Simulation summary

HISS gives Rh on Hf's site in HfZrO4 in Pc (net spin 0 μB at charge -1 and 1 μB at charge -2) (remark: such barriers missed their lab check, and real ones can be far lower) a Marcus barrier for electron capture in charge state -1 of 0.11 eV.

r²SCAN predicts that In on Hf's site next to interstitial H in monoclinic HfO2 in P21/c (net spin 1 μB at charge -1 and 0 μB at charge -2, in a metastable form at charge -2) (remark: one charge is never the lowest (negative U); the pair isn't bound at some charges; one charge would lose its carrier to a band; from an extrapolated curve; such barriers missed their lab check, and real ones can be far lower) has a Marcus barrier for electron capture in charge state -1 of 0.32 eV.

HISS gives a complex of a carbon-on-silicon antisite and a magnesium dopant on a silicon site in 4H-silicon carbide in P6₃mc (on the hexagonal site of Si and the quasi-cubic site of Si, net spin 2 μB at charge 0 and 1 μB at charge -1, in a metastable form at charge -1) (remark: the spin is unsure; such barriers missed their lab check, and real ones can be far lower) a non-radiative hole-capture barrier by Marcus theory, starting from charge state -1 of 0.13 eV.

DD-r2SCAN gives F on As's site in zinc-blende GaAs in F-43m (net spin 0 μB at charge +2 and 1 μB at charge +1) (remark: one charge is never the lowest (negative U); such barriers missed their lab check, and real ones can be far lower) a non-radiative hole-capture barrier by Marcus theory, starting from charge state +1 of 0.04 eV.

DD-r2SCAN predicts that Si on Ga's site next to a vacancy of Ga in wurtzite GaN in P63mc (net spin 1 μB at charge +1 and 2 μB at charge 0) (remark: the spin is unsure; may be a broken-symmetry spin state; the carrier's state changes on the way, so the curve is extrapolated; the carrier changes its orbital on the way; such barriers missed their lab check, and real ones can be far lower) has a Marcus barrier for electron capture in charge state +1 of 1.39 eV.

HSE gives a complex of a boron dopant on a silicon site and a silicon-on-nitrogen antisite in beta-silicon nitride in P6₃/m (on the N site with 3 Si neighbours at a mean 1.73 Å, net spin 1 μB at charge +1 and 0 μB at charge 0) (remark: the same atoms are lower as another defect; such barriers missed their lab check, and real ones can be far lower) a Marcus barrier for electron capture in charge state +1 of 2.40 eV, a classical h⁺ capture barrier (CCD curve crossing, q_initial = 0) of 0.20 eV and a non-radiative hole-capture barrier by Marcus theory, starting from charge state 0 of 0.12 eV.

DD-r2SCAN predicts that a manganese dopant on a titanium site in rutile (titanium dioxide) (net spin 4 μB at charge +1 and 3 μB at charge 0) (remark: the same atoms are lower as another defect; depends on the cell's size; from an extrapolated curve; such barriers missed their lab check, and real ones can be far lower) has a Marcus barrier for electron capture in charge state +1 of 0.98 eV.

r²SCAN predicts that a phosphorus dopant on an oxygen site in monoclinic gallium oxide (on the O site with 3 Ga neighbours at a mean 1.87 Å, net spin 1 μB at charge +2 and 0 μB at charge +1, in a metastable form at charge +2) (remark: one charge is never the lowest (negative U); from an extrapolated curve; such barriers missed their lab check, and real ones can be far lower) has a Marcus barrier for electron capture in charge state +2 of 0.85 eV.